* cubic boron arsenide, at 6 GPa: DFT (PBEsol) harmonic average of the effective mass of holes over crystal directions 0.232 m_0
* alpha-cesium bifluoride (I4/mcm, tetragonal): DFT (PBEsol) harmonic average of the effective mass of holes over crystal directions 2.564 m_0, G_Hill 8.36 GPa, Young's modulus E in the Hill approximation 22.25 GPa, elastic stiffness constant C11 30.95 GPa, elastic stiffness constant C12 19.25 GPa, elastic stiffness constant C13 14.03 GPa
* lithium fluoride: revPBE (remark: doubtful) harmonic average of the effective mass of holes over crystal directions 2.376 m_0
* GeSiC₂ (P-4m2, tetragonal), +0.5% uniaxial strain along [001]: revPBE+D3(BJ) harmonic average of the effective mass of holes over crystal directions 0.426 m_0